Simulation summary

With RPBE//r2SCAN+rVV10, we obtain for the reaction HCl(g) → HCl(surface, split or whole) on rearranged model of OH-containing a-InGaZnO4 with HCl adsorbed at an areal density of 5.2 nm⁻² (1.16 nm² surface cell) (remark: not checked against measurements; a rebuilt layer, which a real surface needn't reach; one patch of a glass that a learned potential made) a mean reaction energy (from zero up to this coverage) of -0.88 eV and a mean reaction energy (from 3.4 per nm² up to this coverage) of -0.80 eV. Calculations on the gas-phase reaction SiCl2(CH3)2 → SiCl2(CH2)(CH3) + H with ωB97M-V//PBE0-D3(BJ) (remark: not checked against measurements) yield a reaction enthalpy at 298 K of 429.1 kJ/mol. With transition-state theory on ωB97M-V//r2SCAN+rVV10, we obtain for the reaction [C6H6N]* + Ru(tmm)(CO)3 → [C6H6N]Ru(tmm)(CO)2* + CO (Ru(tmm)(CO)3 = tricarbonyl(trimethylenemethane)ruthenium) at a full inhibitor layer of aniline (bound by aniline + OH* → C6H6N* + H2O; 4.5 per nm²) on amorphous Al2O3 film surface with an areal OH density of 7.2/nm² (1.11 nm² surface unit cell, gas-phase pressure of 10 Pa) (remark: not checked against measurements; from a constrained structure, not a true saddle; one patch of a glass that a learned potential made; the slab has a lower form; with estimated vibrations) a log10 of the rate constant of the reaction from the adsorbed state in s⁻¹ (250 °C) of -56.0. With r2SCAN+rVV10, we obtain for one W atom on free-standing pristine monolayer 1H-MoS2, at 6% biaxial tension (at the transition state for passing through) a deformation energy of the sheet of 2.26 eV. With r2SCAN+rVV10, we obtain for the reaction N-H* + MgCp2 → N-Mg(C5H5)* + CpH (first ligand exchange) on Si(100)-(2×1), with one NH2 and one H on each dimer, and every NH2 on the same side of the row (1.18 nm² cell) a zero-point correction to the activation barrier (from the adsorbed state) of -0.14 eV, a zero-point correction to the transition-state energy (relative to the separated reactants) of -0.13 eV and a zero-point correction to the reaction energy (from the separated reactants to the separated products) of -0.04 eV. Calculations on the reaction [C11H19O2]* + HfCl4 → Cl* + [C11H19O2]HfCl3 at a full inhibitor layer of 2,2,6,6-tetramethyl-3,5-heptanedione (enol) (bound by Hthd + OH* → C11H19O2* + H2O; 1.4 per nm²) on amorphous SiO2 film surface with an areal OH density of 4.1/nm² (1.45 nm² supercell) with HSE06-D3(BJ)//r2SCAN+rVV10 (remark: not checked against measurements; an unconfirmed saddle; one patch of a glass that a learned potential made; the reference layer relaxed to a lower form; the slab has a lower form) yield a transition-state energy (relative to the separated reactants) of 1.25 eV and an activation barrier (from the adsorbed state) of 2.33 eV. Calculations on the second reaction intermediate for Si–N bond cleavage by HF in the silicon nitride cluster model Si(NHSiH3)2(OH)-NHSiH3 in aqueous solution (3 further explicit waters, etchant at 1 mol/L, associative path; at this point: adduct) with ωB97M-V/SMD//B3LYP-D4 yield a Si-N Wiberg bond order (bond to the leaving group) of 0.42, an intrinsic atomic orbital charge on the central Si of 1.79 e, an intrinsic atomic orbital charge on the leaving N of -0.94 e and a Si-F Wiberg bond order (new bond) of 0.47. Calculations on the point defect Ta_Al in AlN (aluminum nitride) (minimum-energy configuration at every charge state) with DD-r2SCAN (remark: not checked against measurements) yield a lowest principal value of the elastic dipole (positive if it expands the crystal) (charge 0) of 4.1 eV, a middle principal value of the elastic dipole (positive if it expands the crystal) (charge 0) of 13.7 eV and a highest principal value of the elastic dipole (positive if it expands the crystal) (charge 0) of 13.7 eV. With rev-vdW-DF2//r2SCAN+rVV10, we obtain for the reaction 1/2 O2(g) → O(surface) on O/Ru(0001) with 5.3 O atoms nm⁻² adsorbed on the originally clean surface (0.76 nm² surface cell) (remark: r2SCAN+rVV10 missed its lab check) a mean reaction energy (from zero up to this coverage) of -2.97 eV and a mean reaction energy (from 4.0 per nm² up to this coverage) of -2.48 eV. Calculations on anatase TiO2 with 1 Ba for Ti and 1 O vacancy in 16 formula units (lowest arrangement found, stress-free, space group P1, the ideal anatase cell's axes a ≤ b) with r2SCAN+rVV10 (remark: not checked against measurements; the anatase cell is partly reconstructed; functionals disagree on whether it's polar; the cell is polar, so this may be a frozen ferroelectric's response; includes local shifts around the defects) yield an ionic polarization from formal charges of 16.0 μC/cm². With a collision-limit estimate on ωB97M(2)//PBE0-D3(BJ), we obtain for the gas-phase reaction MoCl2(NH2)3 → MoCl(NH2)3 + Cl (remark: not checked against measurements; a ground state's spin is unsure) a log10 of an upper bound on the high-pressure rate constant in s⁻¹ (200 °C) of -18.7, a log10 of an upper bound on the high-pressure rate constant in s⁻¹ (300 °C) of -12.3 and a log10 of an upper bound on the high-pressure rate constant in s⁻¹ (400 °C) of -7.8. With DFT (PBEsol), we obtain for Ru at the Σ5 (310)[001] symmetric tilt grain boundary in bcc Mo (one solute atom per 0.78 nm²) (remark: only its sign in r2SCAN was checked against measurements) a Rice-Wang change in the work of separation per solute atom (negative if embrittling) (solute at its most stable site on either fracture surface) of -0.14 eV.